| Formula | Space group | Case | Theory | Remark | Result |
|---|---|---|---|---|---|
| interstitial H near the Si(001)/Si4O5N2 interface | - | 4.3 Å into the amorphous Si4O5N2 from interface 1, bonded to 1 N at charge +1, bonded to 1 Si at charge -1 | HISS | one site in one model; shallow levels aren't counted | energetically favored charge state with E_F at the VBM of silicon 1 e; stable charge state at the Si CBM -1 e |
| solution-phase equilibrium [TaF(OH)5]⁻ ⇄ [TaOF(OH)4]²⁻ + H⁺ (solvent: water) | - | - | PBE0-D3(BJ)/SMD//B3LYP-D4 with no outer waters and a literature proton hydration energy | the same calculation in ωB97M-V/SMD missed its lab check; the method's mean absolute error on like measurements is 4.1 log units | acid dissociation constant (pKa) at 25 °C 14.1 |
| K single atom on suspended monolayer h-BN with a single V_B defect | - | where it lands | r2SCAN+rVV10 | this method missed its lab check | perpendicular distance from the mid-plane of the sheet 2.33 Å |
| amorphous HfO2 with 6.7 OH per nm² | - | HfCl4 adsorbed on a full inhibitor layer of bis(dimethylamino)dimethylsilane (bound by SiMe2(NMe2)2 + H* → SiC4H12N* + C2H7N; 1.7 per nm²), 1.19 nm² cell | transition-state theory on rev-vdW-DF2//r2SCAN+rVV10 | not checked against measurements; one patch of a glass that a learned potential made; with estimated vibrations | Arrhenius E_a for molecular desorption at 250 °C 1.80 eV; 150 °C rate constant for desorption as the intact molecule, as log10(k/s⁻¹) -2.9; 250 °C rate constant for desorption as the intact molecule, as log10(k/s⁻¹) 1.2; 350 °C rate constant for desorption as the intact molecule, as log10(k/s⁻¹) 4.0 |
| a free-standing (10-10) film of 6 cation layers cut from wurtzite (P63mc) ZnO | - | 2×1 cell, with 1 × (O added as a peroxide) on each face per 34 Å² cell | one-shot HSE06 on r2SCAN+rVV10 orbitals and geometries | not checked against measurements; the k-mesh can miss a band edge | electron affinity E_vac − E_C (bulk E_C, avg. of both faces) 5.69 eV |
| O on an outer site of N in free-standing monolayer MoSi2N4 | - | - | rev-vdW-DF2 | depends on the cell's size; not checked against measurements | formation energy when neutral (from O2 gas and N2 gas) 0.10 eV |
| MoP | P-6m2 | free-standing 1.11 nm thick (0001) film, 7 atomic layers, both faces Mo-terminated, with 5.5 N atoms/nm² adsorbed in an ordered layer on the top face, 300 K, current along [11-20], by projection on atomic spheres | r2SCAN meta-GGA | - | layer-resolved ballistic conductance fraction (layer 6 from the top, P plane) 1.0 %; layer-resolved ballistic conductance fraction (layer 7 from the top, Mo plane) 28.3 % |
| Ir | Fm-3m | in uniaxial strain normal to (110), lateral lattice held | r2SCAN meta-GGA | past the first instability in r2SCAN | volume change at 12% tensile strain 12.0 %; volume change at 15% tensile strain 15.0 %; volume change at 18% tensile strain 18.0 %; volume change at 21% tensile strain 21.0 % |
| HBr adsorbed on Si-terminated TiSi(210) (axes b < c < a) | - | - | rev-vdW-DF2 | this method missed its lab check | ΔE_ads (negative for stable adsorption) -0.53 eV |
| HF adsorbed on bare hexagonal La2O3(0001) | - | coverage 0.83 per nm², reacted: split into F (on La) and H (on O), 1 F-H bond opened | RPBE-D3//r2SCAN+rVV10 | not checked against measurements | reaction energy for chemisorption from the gas, with reaction at the surface (negative = exothermic) -1.24 eV |
| Si(100)-(2×1), with one H on each dimer atom versus amorphous SiO2 with 4.1 OH per nm² | - | initial uptake of GeCl4 with no inhibitor, precursor at 10 Pa | transition-state theory on optB88-vdW//r2SCAN+rVV10 (no better than guessing on published processes) | r2SCAN+rVV10 missed its lab check on sticking probabilities; first steps on ideal surfaces, not a film's selectivity; one patch of a glass that a learned potential made; the reference surface relaxed to a lower form; the slab has a lower form; this approach missed its lab check on selectivity; uptake on SiO2 may be too high | log10 of the uptake rate on H-terminated Si normalized to that on SiO2 at 400 °C -3.7; log10 of the uptake rate on H-terminated Si normalized to that on SiO2 at 500 °C -3.0; log10 of the uptake rate on H-terminated Si normalized to that on SiO2 at 600 °C -2.4 |
| reaction CoCl2(NH2)(g) + e⁻ → CoCl2⁺(g) + NH2(g) + 2e⁻ | - | - | r2SCAN-D4//ωB97X-D3(BJ) | not checked against measurements | 0 K thermochemical threshold energy 11.89 eV |